Simulation summary

LAK + Landauer transport predicts that the P-decorated Σ13 [001](510) symmetrical tilt boundary in fcc copper (solute in place of Cu, solute density per area 3.07 nm⁻²) (remark: the same calculation in r2SCAN missed its lab check on pure metals' clean boundaries; may not be converged) has a ΔγGB (specific resistance change from the clean GB) of 0.253 fΩ m², a specific resistance of 0.368 fΩ m², a mean electron reflectance of 29.3 % and a G/A (Landauer) of 0.7959 ×10¹⁵ S/m².
PBEsol + Landauer transport gives substitutional Sn on the Cu sublattice at the (211) twin boundary of θ-CuAl₂ (2.71 at/nm² of solute) (remark: the same calculation in r2SCAN missed its lab check on pure metals' clean boundaries; may include another fault beside the boundary; a lower, rearranged form isn't counted; may not be converged) a ΔγGB (specific resistance change from the clean GB) of 0.124 fΩ m², a specific resistance of 0.990 fΩ m², a mean electron reflectance of 49.4 % and a G/A (Landauer) of 0.4992 ×10¹⁵ S/m².
r²SCAN + Landauer transport gives Al at the Σ3 [11̄0] symmetric tilt grain boundary with (111) boundary plane in bcc W (solute in place of W, solute density per area 2.87 nm⁻²) (remark: this method missed its lab check on pure metals' clean boundaries; the functionals differ widely on the added resistance; may not be converged) a ΔγGB (specific resistance change from the clean GB) of 0.4 fΩ m², a specific resistance of 1.87 fΩ m², a mean electron reflectance of 61.3 % and a G/A (Landauer) of 0.3270 ×10¹⁵ S/m².
r²SCAN + Landauer transport gives Zn solute at the fcc Rh Σ7 (321)[1̄11] STGB (solute in place of Rh, solute density per area 3.7 nm⁻²) (remark: this method missed its lab check on pure metals' clean boundaries; may not be converged) a ΔγGB (specific resistance change from the clean GB) of -0.020 fΩ m², a specific resistance of 0.483 fΩ m², a mean electron reflectance of 52.8 % and a G/A (Landauer) of 1.092 ×10¹⁵ S/m².
LDA + Landauer transport predicts that L1₂ Al₃Sc Σ3 (112)[11̄0] symmetric tilt grain boundary with Mn replacing Al (1.22 at/nm² of solute) (remark: the same calculation in r2SCAN missed its lab check on pure metals' clean boundaries; what a magnetic solute adds depends strongly on the functional; may not be converged) has a ΔγGB (specific resistance change from the clean GB) of 0.080 fΩ m², a specific resistance of 1.81 fΩ m², a mean electron reflectance of 50.5 % and a G/A (Landauer) of 0.2787 ×10¹⁵ S/m².
LDA + Landauer transport gives Co in fcc Ir (at the Σ3 (112)[11̄0] STGB) (solute in place of Ir, solute density per area 2.76 nm⁻²) (remark: the same calculation in r2SCAN missed its lab check on pure metals' clean boundaries; the functionals differ widely on the added resistance; what a magnetic solute adds depends strongly on the functional; the functionals differ on the solute's moment; may not be converged) a ΔγGB (specific resistance change from the clean GB) of 0.042 fΩ m², a specific resistance of 0.599 fΩ m², a mean electron reflectance of 54.8 % and a G/A (Landauer) of 0.9146 ×10¹⁵ S/m².
PBEsol + Landauer transport gives substitutional Mn on the Co sublattice at the Σ3 (112)[11̄0] symmetric tilt boundary in fluorite CoSi₂ (0.96 at/nm² of solute) (remark: the same calculation in r2SCAN missed its lab check on pure metals' clean boundaries; what a magnetic solute adds depends strongly on the functional; may not be converged) a ΔγGB (specific resistance change from the clean GB) of 0.16 fΩ m², a specific resistance of 1.77 fΩ m², a mean electron reflectance of 59.1 % and a G/A (Landauer) of 0.3345 ×10¹⁵ S/m².
r²SCAN + Landauer transport predicts that the C interstitial at the (101) twin boundary of MnP-type NiSi (0.99 at/nm² of solute) (remark: this method missed its lab check on pure metals' clean boundaries; a lower structure may exist; may not be converged) has a ΔγGB (specific resistance change from the clean GB) of 0.37 fΩ m², a specific resistance of 2.04 fΩ m², a mean electron reflectance of 56.0 % and a G/A (Landauer) of 0.2744 ×10¹⁵ S/m².